| Formula | Space group | System | Theory | Remark | Result |
|---|---|---|---|---|---|
| am-Ga2O3 | - | O atom (neighbours Ga at 1.79 Å (which has 3 O), Ga at 1.90 Å (5 O), Ga at 2.21 Å (5 O); 2.64 Å from the defect) at an O vacancy with one H 2.1 Å away (charge 0; as H on metal; the missing O was bonded to 3 Ga; the metals nearest to the vacant site are Ga at 1.1 Å, Ga at 1.8 Å, Ga at 3.0 Å, Ga at 3.5 Å and Ga at 3.7 Å) | HSE06 on r2SCAN geometries | a learned potential made the glass; this form is never the stable one in HSE06 | s-orbital spin population in the atom's PAW sphere 0.004 electrons; p spin population ρp inside the atom's PAW sphere 0.084 electrons |
| TS geometry for migration of atomic nitrogen into Cu(110) | - | 1.8 N atoms/nm², between its most stable site up to 2.15 Å deep and that 2.15 to 4.3 Å deep | rev-vdW-DF2 | a whole plane shifted sideways, so it may depend on the slab's size | vertical position of N above the clean surface's outermost atoms -3.02 angstrom; N–Cu nearest-neighbour distance 1.85 angstrom; q_Bader(N) -1.05 e |
| gaseous SiMe(OMe) | - | name: methoxo(methyl)silicon | binary-encounter-Bethe (BEB) theory on Hartree-Fock orbitals with an ωB97M-V threshold | this method missed its lab check | maximum total electron-impact ionization cross section 10.6 Å² |
| luzonite Ga0.75Al0.25As | P-43m | carbon substituting for gallium, an ordered alloy | HSE06 hybrid DFT | a charge may not be stable; this method missed its lab check on levels | zero-phonon line for hole capture in charge state 0 1.22 eV; reorganization energy for hole capture by the q = 0 defect 0.15 eV; mean phonon energy of the q → q + 1 hole-capture transition with q = 0 30 meV; lower bound on the Huang–Rhys factor S for hole capture in charge state 0 4.9; classical hole capture barrier from the configuration coordinate diagram (initial charge 0) 1.95 eV; emission peak energy for radiative hole capture in charge state 0 1.07 eV |
| Zr(OH)3-OZr(OH)3 + NH2OH(aq) (Zr–O cleavage, attack via the etchant's O, ZrO2 cluster model) | - | 3 further explicit waters, etchant at 1 mol/L, a path on which the metal first binds the new group | r2SCAN-D4/SMD//B3LYP-D4 | this method missed its lab check; includes the metal's uptake of water; the metal may hold too few waters; forms with a further bridge, which can be much lower, were left out | relative Gibbs energy of the pre-reactive complex (25 °C, separated reactants as zero) -58.5 kJ mol⁻¹; ΔG(separated reactants → intermediate) at 25 °C, with the bond still intact and a new ligand other than water on the metal -94.4 kJ mol⁻¹; G(TS2) − G(separated reactants) for the Zr–O bond-breaking step at 25 °C -46.4 kJ mol⁻¹; ΔG of the product complex vs. separated reactants (25 °C) -75.3 kJ mol⁻¹ |
| Mo3Si | Pm-3n | C trapped at a vacancy of Si, C next to 6 Mo | r2SCAN meta-GGA | rough, from a coarse k-mesh | Ω_rel -3.5 Å3 |
| Sn(NMe2)4 adsorbed on hydroxylated wurtzite ZnO(0001), with 5.6 bridging OH per nm² | - | coverage 0.92 per nm², intact | HSE06-D3//r2SCAN+rVV10 | not checked against measurements; the slab has an unscreened polarization field; a bond of the surface opens | adsorption energy, defined as E(adsorbate/surface) − E(surface) − E(free adsorbate) -2.76 eV |
| α-cristobalite SiO2(101) with 4.9 single silanols per nm² | - | band of the C-H stretch of CH2 bonded to C and N (the 2nd highest in wavenumber of 3 such; one mode per cell) at the reacting site after the step O-H* + SiMe3(NC4H8) → O-SiMe2(NC4H8)* + CH4, 1.6 nm² cell | DFT (PBEsol) | not checked against measurements; the product may have lower forms; rough, from few k-points | infrared band strength per cell, summed over the two in-plane axes 13 km/mol |
| amorphous Ga-Zn oxide (Ga:Zn = 2:1) | - | Ga atom (bonded to 5 O; to 4 O without the defect; 2.49 Å from the defect) at interstitial H (charge -1; as a hydroxyl; nearest metals Ga at 2.5 Å, Ga at 2.5 Å, Ga at 2.6 Å, Ga at 3.0 Å and Ga at 3.1 Å) | r2SCAN meta-GGA | such values missed their lab check; a learned potential made the glass; metals trap two of the electrons; includes a lasting rearrangement of the glass; the sign means little, as η is near 1 | ⁷¹Ga quadrupole coupling constant (C_Q) 8.9 MHz; η (EFG) 0.95 |
| reaction Ru(acac)2(CO)2* → Ru(CH3C(O)CC(CH3)O)(acac)(CO)2* + H* on Ru/Si-terminated CsCl-type RuSi(110) | - | acac: acetylacetonate | r2SCAN+rVV10//rev-vdW-DF2 | this method puts whole depositions too far uphill | reaction energy with each species adsorbed separately -0.70 eV |
| baddeleyite-type HfO2 | - | titanium–hydrogen defect pair (Ti(Hf)–H(i)), net spin 1 μB at charge 0 and 0 μB at charge -1, in a metastable form at charge 0 | HISS | one charge is never the lowest (negative U) | mass-weighted displacement ΔQ between charge states 0 and -1 4.59 amu^½ Å; maximum ionic displacement between the 0 and -1 charge states 1.15 angstrom |
| SiHCl3 adsorbed on Rh(100) | - | - | optB88-vdW//rev-vdW-DF2 | the same calculation in rev-vdW-DF2 missed its lab check on binding energies; some starts fell apart, so it may be short-lived | adsorption free energy in the harmonic approximation at 200 °C and 10 Pa 0.49 eV; adsorption free energy in the harmonic approximation at 300 °C and 10 Pa 0.73 eV; adsorption free energy in the harmonic approximation at 400 °C and 10 Pa 0.96 eV |